{"formula": "Sc4Ir2Pt", "sg": "R-3m", "case": "(10-11) slab, 11.5 Å film", "xc": "r2SCAN", "N(E) within ~0.2 eV of E_F [states/eV per atom]": 0.698}
{"formula": "Ba2SrReO6", "sg": "C2/m", "case": "(0 1 0) slab, 11.9 Å film", "xc": "PBEsol", "N(E) within ~0.2 eV of E_F [states/eV per atom]": 0.566}
{"formula": "TaRuRhGa", "sg": "I-4m2", "case": "(1 0 0) slab, 6.2 Å film", "xc": "PBEsol", "N(E) within ~0.2 eV of E_F [states/eV per atom]": 0.904}
{"formula": "ScPd3Au3", "sg": "R-3", "case": "(0001) slab, 9.3 Å film", "xc": "r²SCAN+SOC", "N(E) within ~0.2 eV of E_F [states/eV per atom]": 0.402}
{"formula": "TiCo2Al", "case": "(100)-oriented film, about 9 Å thick (on the ordered crystal's own axes), with Ga for the outermost Al", "xc": "r2SCAN", "remark": "doubtful: the cells may be in different spin or electronic states, so their differences needn't come from the stated change", "N(E) within ~0.2 eV of E_F [states/eV per atom]": 0.551}
{"formula": "AuCuIn4", "sg": "P4/mmm", "case": "(1 0 1) slab, 3.7 Å film", "xc": "r2SCAN", "N(E) within ~0.2 eV of E_F [states/eV per atom]": 0.425}
{"formula": "V2W", "sg": "P-3m1", "case": "(10-10) slab, 11.0 Å film", "xc": "r2SCAN", "N(E) within ~0.2 eV of E_F [states/eV per atom]": 1.201}
{"formula": "V4Cr5", "sg": "I4/mmm", "case": "(110) surface, 12.2 Å film", "xc": "PBEsol", "N(E) within ~0.2 eV of E_F [states/eV per atom]": 0.897}
{"formula": "NdCuAl3", "sg": "I4mm", "xc": "PBEsol", "N(E) within ~0.2 eV of E_F [states/eV per atom]": 1.257, "DOS spin polarization near E_F [%]": 71.84, "maximum site-projected spin moment [μ_B]": 3.209}
{"formula": "Mg4NiAu2", "sg": "R-3m", "case": "(10-10) surface, 6.4 Å film", "xc": "rMS-RPBEl", "N(E) within ~0.2 eV of E_F [states/eV per atom]": 0.444}
{"formula": "NbRh2Al3", "case": "(110)-oriented film, about 8 Å thick (on the ordered crystal's own axes), with Cu for the outermost Al", "xc": "r2SCAN", "N(E) within ~0.2 eV of E_F [states/eV per atom]": 0.638}
{"formula": "SrCuZn3", "sg": "Cmcm", "case": "(1 0 0) slab, 9.0 Å film", "xc": "HSE06", "N(E) within ~0.2 eV of E_F [states/eV per atom]": 0.453}
{"formula": "Sc3Ru2Au", "sg": "P4/mmm", "xc": "r2SCAN", "N(E) within ~0.2 eV of E_F [states/eV per atom]": 0.368}
{"formula": "Sr2P", "sg": "R-3m", "xc": "vdW-DF3-opt1", "N(E) within ~0.2 eV of E_F [states/eV per atom]": 0.525, "average electron speed at the Fermi level [10⁵ m/s]": 3.393}
{"formula": "Mn3Co4Ga", "sg": "I4/mmm", "case": "(1 0 0) slab, 9.9 Å film", "xc": "HSEsol", "N(E) within ~0.2 eV of E_F [states/eV per atom]": 0.253, "DOS spin polarization near E_F [%]": 0.02, "maximum site-projected spin moment [μ_B]": 3.978}
{"formula": "ScZrSnC", "sg": "P-6m2", "case": "(11-20) slab, 6.7 Å film", "xc": "r²SCAN+D3(BJ)-ATM", "N(E) within ~0.2 eV of E_F [states/eV per atom]": 0.592}